Computed values

According to PBEsol, TaNbV2Cr2 (space group Imm2) (1 + 1 superlattice) has a computed bandgap energy of 0.00 eV.
At the LDA level, Cu4PbCaO6 (space group P21/m) (2/2 superlattice) shows a computed bandgap energy of 0.00 eV.
At the r²SCAN+rVV10 level, ZnSnTeSe (space group P3m1) shows a computed bandgap energy of 0.59 eV.
According to HSE06, Zn2SiGeP4 (space group Pm) (1/1 superlattice) has a computed bandgap energy of 0.00 eV.
At the HSE06 level, ZnRuY2B (space group P4/mmm) shows a computed bandgap energy of 0.00 eV.
At the HSE06+D3(BJ) level, VHfSe4 (space group P-3m1) (2/2 superlattice) shows a computed bandgap energy of 0.00 eV.
At the HSEsol level, RuPS (space group P21/c) shows a computed bandgap energy of 1.31 eV.
At the BEEF-vdW level, AlB2-type TaB2 shows a computed bandgap energy of 0.00 eV. When TaB2 (P6/mmm) is measured, the band gap is 0 eV (metallic, no gap).